Task: estimate the r2SCAN result for the γ-line for a rigid shift of 1/2[1-10] on the (111) plane of cubic GaSb [F-43m] (shuffle-set slip, in-plane biaxial strain of −2% (negative = compressive)).
Answer: slip vector magnitude 4.250 Å

Task: estimate the r2SCAN result for the γ-line for a rigid shift of 1/2[1-10] on the (111) plane of cubic ScAl3 [Pm-3m] (cut at d = 2.43 Å, normal strain ε_⊥ = +3% (tension positive), with the work term of the constant normal stress included).
Answer: slip vector magnitude 2.890 Å

Q: What does r2SCAN give for the γ-line for a rigid shift of 1/2[1-10] on the (110) plane of cubic Pt [Fm-3m]?
A: The slip vector magnitude is 2.787 Å.

Task: estimate the r2SCAN result for slip by 1/6[11-2] on (111) in ZnSe [F-43m] (in the glide set).
Answer: slip vector magnitude 2.313 Å

Task: estimate the r2SCAN result for the γ-line for a rigid shift of 1/3[1-100] on the (0001) plane of hexagonal InAs [P63mc] (glide-set plane).
Answer: slip vector magnitude 2.489 Å

Task: estimate the r2SCAN result for glide by [0001] on the (10-10) slip plane of hexagonal InN [P63mc] (d = 2.05 Å between the atomic planes on either side of the cut).
Answer: slip vector magnitude 5.722 Å

Task: estimate the r2SCAN result for slip by 1/2[1-10] on (110) in Si [Fd-3m].
Answer: slip vector magnitude 3.850 Å

Q: What does r2SCAN give for slip by 1/2[1-11] on (110) in RuAl [Pm-3m]?
A: The slip vector magnitude is 2.584 Å.